Q: What does LDA on r2SCAN+rVV10 geometries give for a polar o-phase (Pca21) HfO2 (101) film with 8 layers of metal ions and vacuum on both sides (36 Å² surface cell with 3 O chemisorbed on each side in a peroxide configuration, polar along [001]) (remark: not checked against measurements)?
A: The polymorph energy of the bulk from which the slab was cut, measured from the monoclinic (P21/c) bulk is 48.6 meV per cation.

Task: estimate the r2SCAN+rVV10 result for a polar o-phase (Pca21) ZrO2 (101) film with 8 layers of metal ions and vacuum on both sides (37 Å² surface cell with 3 O chemisorbed on each side in a peroxide configuration, polar along [001]) (remark: not checked against measurements).
Answer: polymorph energy of the bulk from which the slab was cut, measured from the monoclinic (P21/c) bulk 34.8 meV per cation, ΔE_vac (P+ surface minus P− surface) -1.95 eV and Δ(E_vac − E_VBM) relative to the bare film (bulk VBM, mean of the two faces) 1.26 eV